LaYAl2O6 (I-42m), +3% biaxial strain in the (100) plane; PET-OMAD-S (machine-learned potential); volume: 11.0 Å³/atom
TaSbO5 (#26); GGA-PBEsol (remark: doubtful: the gap is so narrow that the bands may be inverted); electron effective mass: 0.52 m_e
InCaAs (#189); GGA-PBE (remark: without LO-TO splitting); highest zone-center phonon: 154 cm-1
CuCo (#194), +1.6% uniaxial deformation along [1-100], cell otherwise fixed; GGA-PBEsol; calculated band gap: 0.00 eV
V2GeO2, sheet; WC; work function: 5.35 eV
CuAu3 (#221), under uniaxial strain of +2% in the [001] direction; PET-OMAD-S (machine-learned potential) (remark: without LO-TO splitting); highest zone-center phonon: 164 cm-1
PbCsIClBr (#47), +1.5% [010]/[100] shear strain; GGA-PBE; hole mass (harmonic mean over directions): 0.185 m_e; energy relative to the unstrained cell: 0.197 meV/atom; shear stress: 0.092 GPa
SnMgN2 (#160); LDA; bulk modulus: 126 GPa
InAl5PAs5 (Cm); LDA (remark: doubtful); electron effective mass: 0.32 m_e
CuGaI4 (I-4), +2.25% biaxial strain in the (001) plane, other dimensions held; LDA; hole mass (harmonic mean over directions): 0.773 m_e
NaTlO (#129); GGA-PBE; volume: 21.7 Å³/atom
Ga2InP3 (#44), ε_biax = +2% in the (001) plane; PET-MAD-S 1.6 (machine-learned potential); energy relative to the unstrained cell: 5.965 meV/atom; mean in-plane stress, positive in tension: 2.129 GPa